gaseous TiCl2(OtBu)⁺, singlet, cation of: (tert-butoxo)dichlorotitanium
functional: ωB97X-D3(BJ)
zero-point energy: 3.525 eV

a-InGaZnO4, O atom (neighbours Ga at 2.04 Å (which has 5 O), In at 2.12 Å (6 O), In at 2.13 Å (5 O), In at 2.49 Å (5 O); 2.61 Å from the defect) at an O vacancy (charge +1; the missing O was bonded to 3 In and 1 Zn; nearest metals In at 2.1 Å, In at 2.3 Å, In at 2.4 Å, Zn at 2.4 Å and Zn at 3.0 Å)
functional: r2SCAN
remark: a learned potential made the glass; it may ionize in a larger cell; this form is never the stable one in HSE06
net s spin on the atom (in its PAW sphere): 0.010 electrons
net p spin on the atom (in its PAW sphere): 0.032 electrons

amorphous indium zinc oxide with an atomic In:Zn ratio of 1:3, Zn atom (bonded to 3 O; to 4 O without the defect; 1.61 Å from the defect) at an O vacancy (charge 0; the missing O was bonded to 2 In and 1 Zn; nearest metals Zn at 1.6 Å, In at 1.9 Å, In at 2.3 Å, Zn at 2.7 Å and Zn at 3.1 Å)
functional: LAK on r2SCAN geometries
remark: such values missed their lab check; a learned potential made the glass; it may ionize in a larger cell
quadrupole coupling C_Q of ⁶⁷Zn: -21.3 MHz

monoclinic zirconium dioxide, chlorine-germanium pair (Cl_O–Ge_Zr), charge +1, on the O site with 3 Zr at 2.05 to 2.16 Å, atom: Cl with 1 Ge at 2.32 Å, 2 Zr at 2.50 to 2.53 Å and 8 O at 2.70 to 2.99 Å, part of the defect
functional: HSE06 ΔSCF on r2SCAN geometries
remark: such values missed their lab check, which had only other elements
core-level Cl 2p binding-energy shift (relative to Cl on O's site at charge +1): -0.12 eV

Au monomer on Ru(0001)
functional: PBEsol
remark: the same calculation in r2SCAN+rVV10 missed its lab check on metal adatoms
adsorption energy from the free atom (negative if bound): -3.680 eV

Na2HgPb [Cmcm], r2SCAN structure, axes c < b < a
functional: r2SCAN+SOC + Boltzmann transport with a constant relaxation time
remark: the same calculation in r2SCAN missed its lab check on Hall coefficients for a constant mean free path; a component's sign depends on the scattering that is assumed; so anisotropic that a polycrystal's value can lie far from the mean
ordinary weak-field Hall coefficient at 295 K (negative if electron-like) (field along a): -2.62 ×10⁻¹⁰ m³/C
ordinary weak-field Hall coefficient at 295 K (negative if electron-like) (field along b): 11.8 ×10⁻¹⁰ m³/C
ordinary weak-field Hall coefficient at 295 K (negative if electron-like) (field along c): 86.1 ×10⁻¹⁰ m³/C
ordinary weak-field Hall coefficient at 295 K (negative if electron-like) (averaged over directions): 31.7 ×10⁻¹⁰ m³/C

HfZrO4 [Pc], C on O's site, polar orthorhombic phase, Hf and Zr in alternate (001) planes, charge +3, spin 1/2, on the O site with 2 Hf and 2 Zr at a mean 2.19 Å, about C1 symmetry, nucleus: O with 2 Zr at 2.12 to 2.30 Å and 2 Hf at 2.12 to 2.33 Å, 2.76 Å from the atom with the most spin
functional: HSE06
isotropic ¹⁷O hyperfine coupling a: -12.7 MHz
axial ¹⁷O hyperfine coupling b (A∥ = a + 2b): -4.59 MHz
net spin on the atom (in its Voronoi cell): 0.032 electrons
net s spin on the atom (in its PAW sphere): 0.002 electrons
net p spin on the atom (in its PAW sphere): 0.020 electrons

a proton bound to O at the head-to-tail 90° domain wall on (011) in polar orthorhombic (Pca21) HfO2, a twin that exchanges b and c, by the operation (a,c,b), charge +1, defect at (0.25, 0.75, 0.75) of the non-polar parent's cell, 3-fold O site, one defect per 74 Å² of wall
functional: PBEsol on r2SCAN+rVV10 geometries
remark: not checked against measurements; the periodic cell distorts the wall's potential step; the wall slides freely from some places; the wall is held partway through a step, so it depends on the defects' spacing; uncorrected for its images' field, which can attract the wall
binding energy to the wall (positive if they attract): 0.299 eV

pseudomorphic Al0.25Ga0.75N on GaN(0001), N atom (bonded to 1 H at 1.00 Å, 1 Al at 1.91 Å and 2 Ga at 1.97 Å; bonded to the added H; 3.9 Å into the Al0.25Ga0.75N from the interface at the N face (000-1) of GaN) at interstitial H (charge +1; 4.9 Å into the Al0.25Ga0.75N from the interface at the N face (000-1) of GaN) in a stack
functional: HSE06 ΔSCF
remark: atoms' shifts narrowly missed their lab check; one small model of the interface; the alloy is an ordered stand-in
core-level N 1s binding-energy shift (relative to the same atom without the defect): 1.30 eV

gas-phase dissociative electron attachment e⁻ + GaMe3(AsH3) → GaMe2(AsH3) + CH3⁻
functional: ωB97M-V//ωB97X-D3(BJ)
remark: not checked against measurements
thermochemical threshold energy at 0 K: 3.23 eV

AlI4* ⟶ AlI3* + I* at the Al-terminated (110) facet of γ-phase TiAl
functional: RPBE//rev-vdW-DF2
remark: a reactant or product has no intact minimum; the top lies below the separated reactants or products
activation barrier from the adsorbed reactant: -0.01 eV

the reaction Ir(CH2CHCH2)3(g) + 3/2 H2(g) → Ir(s) + 9/2 C2H4(g)
functional: rev-vdW-DF2
remark: this method missed its lab check, putting depositions too far uphill
electronic reaction energy: -0.16 eV
reaction free energy with each gas at 1 bar (200 °C): -1.95 eV
reaction free energy with each gas at 1 bar (300 °C): -2.33 eV
reaction free energy with each gas at 1 bar (400 °C): -2.70 eV

gas-phase dissociative ionization e⁻ + BMe2Et → BMeEt⁺ + CH3 + 2 e⁻
functional: r2SCAN-D4//ωB97X-D3(BJ)
remark: not checked against measurements
thermochemical threshold energy at 0 K: 10.10 eV

amorphous indium zinc oxide with an atomic In:Zn ratio of 1:1, O atom (bonded to 2 In and 1 Zn at 1.93 to 2.11 Å), no defects, quench #3
functional: LAK on r2SCAN geometries
remark: such values missed their lab check; a learned potential made the glass
quadrupole coupling C_Q of ¹⁷O: 4.04 MHz

α-cristobalite SiO2(101) with 4.9 Si-H per nm², recoil ejection of SiH from the surface, recoil: 23.13 eV to whole SiH, direction: outward normal, Si-O bonds to surface: 3, depth of group's Si below highest atom: 1.35 Å, cell: 1.63 nm², temperature: 0 K, one trajectory
functional: r2SCAN molecular dynamics
gain in potential energy (at 55.09 fs): 18.22 eV
gain in potential energy (at 69.96 fs): 18.59 eV
gain in potential energy (at 86.58 fs): 18.10 eV

single H atom inserted into amorphous Ta4N5, average over simulation cells, zero-point energy not included
functional: PBEsol on rescaled r2SCAN geometries
remark: not checked against measurements; for H in metallic glasses such barriers are mostly above the measured ones; a learned potential made the glass
activation energy of permeation (per atom, from H2 gas): 1.17 eV
activation energy of diffusion: 1.69 eV

O vacancy near the interface of SiO2-on-Si(001) (structure model 2), 1.4 Å into the amorphous SiO2 from interface 1, total charge 0, reaction: Si-Si + H2O → Si-OH + H-Si
functional: HSE06
remark: one path at one site in one model; the reactants have a lower arrangement; not checked against measurements
energy of the initial state relative to the neutral site alone and H2O in the gas: 0.08 eV

centrosymmetric orthorhombic (Pbcn) HfO2 with La dopants on 12.5% and Ta dopants on 12.5% of the metal sites, stress-free, Hf24La4Ta4O64 SQS supercell, one configuration
functional: r2SCAN+rVV10
remark: not checked against measurements
shortest edge of the pseudocubic cell: 5.013 Å
middle edge of the pseudocubic cell: 5.198 Å
longest edge of the pseudocubic cell: 5.582 Å

gas-phase dissociative electron attachment e⁻ + AlMe2Cl → AlMeCl + CH3⁻
functional: ωB97M-V//ωB97X-D3(BJ)
remark: not checked against measurements
thermochemical threshold energy at 0 K: 3.58 eV

clean Si(100)-p(2×2) with buckled dimers, reaction Ge2H6 → GeH2(GeH3)* + H*, lateral cell area: 1.18 nm²
functional: HSE06-D3(BJ)//r2SCAN+rVV10
remark: r2SCAN+rVV10 missed its lab check on barriers; a lower path may exist
activation barrier (from the adsorbed state): 0.28 eV
transition-state energy (relative to the separated reactants): -0.64 eV

Co interstitial in hydrogenated amorphous silicon carbonitride (a-SiCN:H, 39 at.% H), lowest-energy site per supercell, averaged over supercells
functional: PBEsol on r2SCAN geometries
remark: not checked against measurements; the glass is a bond-switching model; charge or spin leaves the guest in some cells; this method may prefer other sites; inside a band
transition level above valence band (+3/+2): -1.17 eV

SiGe (F-43m) with Al replacing 0.926% of the Ge atoms (2.2×10²⁰ cm⁻³), neutral dopants arranged periodically in an ordered alloy, fixed undoped r2SCAN cell, without spin-orbit interaction
functional: LAK on r2SCAN geometries
remark: not checked against measurements
shift of the valence band edge on doping (aligned at the host's cores): 0.040 eV
spectral weight kept by the valence band edge: 97 %
share of the valence band edge on Al: 0.9 %
shift of the conduction band edge on doping (aligned at the host's cores): 0.016 eV
spectral weight kept by the conduction band edge: 99 %
share of the conduction band edge on Al: 0.2 %

amorphous In-Ga oxide (In:Ga = 1:2), O atom (bonded to 1 In and 3 Ga; to 1 In and 2 Ga without the defect; 3.59 Å from the defect) at an O vacancy holding one H (charge -1; as H on metal; the missing O was bonded to 2 In and 2 Ga; nearest metals Ga at 1.9 Å, Ga at 2.4 Å, In at 2.5 Å, In at 2.6 Å and In at 2.7 Å)
functional: r2SCAN
remark: not checked against measurements; a learned potential made the glass; metals trap two of the electrons, and in HSE06 such forms are almost never as stable as charge +1; without the cell's charged background, about 0.2 eV higher per unit of positive charge; with the core hole its sign may differ
initial-state O 1s binding-energy shift (relative to its element's mean in the defect-free film): -0.31 eV
initial-state O 1s binding-energy shift (relative to the same atom without the defect): -0.06 eV

the aqueous cleavage of the Si-Si bond of SiH(SiH3)2-SiH3 (a cluster model of silicon) by water (helped by NH3), 3 further explicit waters, etchant at 1 mol/L, associative path
functional: r2SCAN-D4/SMD//B3LYP-D4
remark: this method missed its lab check
Gibbs energy barrier at 25 °C (largest rise from the reactants or any minimum reached first): 99.3 kJ/mol
log10 of the Eyring rate per bond in s⁻¹ (25 °C, 1 mol/L of etchant): -4.6